Computed values

| Crystal | Space group | Case | Theory | Remark | Result | measured |
|---|---|---|---|---|---|---|
| Ga2AsSb | P1 | Te substituting for Sb (site 3 of 4), 1 in 8 | hybrid DFT (HSE06) | - | theoretical max. energy gap near E$_F$ 0.547 eV; theoretical HOMO-LUMO gap 0.000 eV | undoped GaAs0.5Sb0.5 (alloy, F-43m): band gap = 0.81 eV |
| Nb2Mo4IrAl | Pm | neutral C interstitial, 32-atom cell, from the pure elements | SevenNet-0 (machine-learned potential) | - | formation energy 1.1 eV | - |
| orthorhombic Zr$_5$Ti$_3$N$_4$ | Pmm2, #25 | Vac$_{\mathrm{N}}^{0}$ (site 3 of 4), 36-atom simulation cell, with respect to the elemental phases | hybrid DFT (HSE06) | doubtful: it includes the strain energy of another functional's geometry | formation energy 4.2 eV | - |
| trigonal Hf$_3$IrAl$_3$Si$_2$ | P31m, #157 | - | vdW-DF3-opt2 | - | density of states N(E) averaged over approximately E$_F$ ± 0.4 eV 0.577 states/eV per atom | - |
| tetragonal Rb$_2$PdBr$_4$Cl$_2$ | I4/mmm, #139 | - | DFT (PBEsol) | without LO-TO splitting | highest Γ-point phonon frequency 335 cm-1 | - |
| monoclinic Be$_2$Zn$_4$TeSe$_5$ | Cm, #8 | - | DFT (PBEsol) | doubtful | ε(0) 10 | - |
| TaCl3Br | Immm | - | PBE0 | - | theoretical max. energy gap near E$_F$ 2.877 eV; theoretical HOMO-LUMO gap 2.877 eV | - |
| Cs2BaCd2Te4 | C2/m | (010) surface, 4.7 Å film | DFT (r2SCAN) | - | electron affinity 2.0 eV | - |
| (010) monoclinic Nb$_5$V surface | C2/m, #12 | 6.8-Å-thick slab | DFT (PBEsol) | - | work function 4.7 eV | - |
| tetragonal ZrTiIr$_2$Co$_2$Zn$_2$ | P-4m2, #115 | Sc$_{\mathrm{Ti}}$, substitution level 1/4 | r²SCAN+SOC | doubtful: the average over energy may be far from the value at the Fermi level itself, and can even change the other way | density of states N(E) averaged over approximately E$_F$ ± 0.4 eV 0.290 states/eV per atom | - |
| YAsO | Cm | S substituting for O, 1 in 10 | DFT (PBEsol) | - | lattice parameter a 5.594 Å; b 14.22 Å; c-axis lattice parameter 4.029 Å; avg. dopant–NN distance (4 neighbors) 2.513 Å; volume change per atom 3.678 % | - |
| (010) orthorhombic Sc$_2$MnRh$_3$ surface | Cmmm, #65 | 13.1-Å-thick slab | PBEsol+DMFT | - | theoretical energy band gap 0.0 eV | - |
| ilmenite CdSnO$_3$ | - | Zn$_{\mathrm{Cd}}$, substitution level 1/8 | DFT (r2SCAN) | - | energy of substitution -0.2 eV | - |
| Ru2Si | Pnma | (010) surface, 8.0 Å film | DFT (r2SCAN) | - | work function 4.8 eV | - |
| Bi2S2Se | Immm | (010) surface, 13.8 Å film | HISS | - | theoretical energy band gap 1.7 eV | - |
| trigonal Zn$_3$S$_2$Se | P3m1, #156 | Vac$_{\mathrm{Zn}}^{0}$ (next to 4 S), cell size N$_{atoms}$ = 24 | DFT (r2SCAN) | - | average outward displacement of the defect's nearest neighbors -0.017 Å; maximum atomic displacement in the host lattice 0.093 Å | - |
| orthorhombic KLi$_2$As | Pmmn, #59 | - | DFT (r2SCAN) | - | V/N 23 A^3/atom | - |
| tetragonal Ti$_3$Ru$_2$Pt | P4/mmm, #123 | - | PET-OMat-S (machine-learned potential) | - | C44 71.21 GPa; ν$_{VRH}$ 0.366; speed of sound (longitudinal, polycrystalline) 5.236 km/s; polycrystalline transverse sound velocity 2.406 km/s; Θ$_D$ (elastic) 326.9 K | - |
| triclinic BaAg$_2$SiSTe$_3$ | P1, #1 | Sb$_{\mathrm{S}}$, substitution level 1/4 | DFT (r2SCAN) | doubtful: it includes the strain energy of another functional's geometry | energy of substitution 2.3 eV | - |
| cubic Sc$_4$P$_3$Se | Pm-3m, #221 | - | DFT (LDA) | - | V/N 18 A^3/atom | - |
| monoclinic W$_3$S$_5$Te | Cm, #8 | - | rev-vdW-DF2 | - | E$_{form}$ -0.8 eV per atom | - |
| tetragonal Zr$_3$Pd$_2$Zn | P4mm, #99 | Vac$_{\mathrm{Pd}}^{0}$ (13-fold site), 24-atom simulation cell, with respect to the elemental phases | DFT (r2SCAN) | - | formation energy 2.0 eV | - |
| PtSnSe | - | slab model of the (100) surface, ~9 Å thick, outermost Sn replaced by Ge | hybrid DFT (HSE06) | - | theoretical E$_g$^dir 0.574 eV | - |
| (010) orthorhombic ScIn$_2$N$_3$ surface | Immm, #71 | 7.0-Å-thick slab | SCAN+rVV10 | - | electron affinity 3.5 eV | - |